Simulation summary

Within LDA, Zr₂Cu₄ZnAl in P3̄m1 is found to have a density of states within about 0.2 eV of the Fermi energy of 0.428 states/eV per atom. Within RPA@r2SCAN, LiZrIrPb in F4̄3m is found to have an E_form of -0.6 eV/atom. Within WC, PdPtS₂ in I4₁22 is found to have an average volume per atom of 19 Å3/atom. Within r²SCAN, GeSiO₄ in Cmmm (under biaxial strain of -1% in the (001) plane) is found to have a distance from Ge to its farthest first-shell neighbor of 1.894 Å and an out-of-plane strain ε⊥ for the (001) orientation of 0.583 %. Within PET-OMAD-S (machine-learned potential), Mg₆Ir₂Au in P3̄m1 is found to have an E_form of -0.3 eV/atom. scheelite yttrium orthoniobate (under biaxial strain of +1.6% in the (001) plane) was studied in r²SCAN, where its ΔE vs. the undeformed cell equals 6.509 meV/atom and its avg. in-plane stress (+ = tension) equals 5.096 GPa. Within r²SCAN, Rb₂PdF₆ in P3̄m1 (lattice parameters set to K₂PdF₆ values) is found to have a lowest zone-center optical phonon frequency (negative if imaginary) of 98.44 cm-1, a relative permittivity εr (electronic contribution, averaged over directions) of 2.626, a zero-frequency electronic refractive index (directional average) of 1.621 and a refractive index difference ne − no of -0.043. Within GGA-PBEsol, Mg3ZnSe4 in R-3m is found to have a lowest zone-center optical phonon frequency (negative if imaginary) of 52.05 cm-1. VRhGe in F4̄3m was studied in LDA, where its E_form equals -0.4 eV/atom. Within HSE, Y₂Ni₂Al in Immm (lattice parameters set to Er₂Ni₂Al values) is found to have a theoretical VBM–CBM gap of 0.0 eV. Within LDA, Al₄P₂AsSb in Pmm2 is found to have a theoretical direct band gap of 0.630 eV. Within r²SCAN, Ba₂CaB₂O₆ in R3̄m is found to have a theoretical direct band gap of 5.027 eV. Within GGA-PBEsol, LiSc₃Pd₄ in Im3̄m is found to have a density of states within about 0.4 eV of the Fermi energy of 0.615 states/eV per atom, a modulus of rigidity (Hill average) of 29.16 GPa, a Hill Young's modulus EH of 80.46 GPa, a Γ-point frequency of the computational cell's topmost phonon branch of 339.0 cm-1, a ScPd–LiPd mixing energy (Pm3̄m endmembers as reference) of -11.88 meV/atom and a Voigt-Reuss-Hill Poisson ratio ν_VRH of 0.380. Within r2SCAN+D3(BJ), Rh₂ZnGe in P4/mmm is found to have an average volume per atom of 13 Å3/atom. KCaBiI6 in P312 (+1.6% biaxial strain in the (0001) plane) was studied in HSE, where its theoretical direct band gap equals 3.674 eV. Within LDA, Ti₂CS in R3m (lattice parameters set to Hf₂CS values) (remark: doubtful: the average over energy may be far from the value at the Fermi level itself, and can even change the other way) is found to have a density of states within about 0.2 eV of the Fermi energy of 0.240 states/eV per atom. Within r²SCAN, strontium orthogermanate (Sr₂GeO₄) in Ama2 (under biaxial strain of -1% in the (010) plane) is found to have a theoretical VBM–CBM gap of 3.9 eV. Within HSE, TiIr2Ga in P4/mmm is found to have a theoretical VBM–CBM gap of 0.0 eV. VZn7 in Fm-3m was studied in GGA-PBEsol, where its bulk modulus B0 equals 110 GPa. Within r²SCAN, AlSiCN in P3m1 is found to have a cell parameter a of 3.091 Å, a lattice constant c of 5.022 Å, a ρ of 3.241 g/cm3 and a mean nearest-neighbour (NN) spacing of 1.846 Å. Within PET-MAD-S 1.6+D3(BJ) (machine-learned potential), Sn₃H₁₂GaN in R3m is found to have a lowest zone-center optical phonon frequency (negative if imaginary) of -38.36 cm-1. Within MACE-MPA-0 (machine-learned potential), Pb₄O₂SBr₂ in C2/m is found to have an average volume per atom of 27 Å3/atom. CsRb₂MgCl₅ in Immm was studied in LDA (remark: doubtful), where its harmonic mean of the directional hole effective masses equals 2.512 m₀. Within GGA-PBEsol, LiBaSF in P4/nmm is found to have a me* of 0.70 m₀.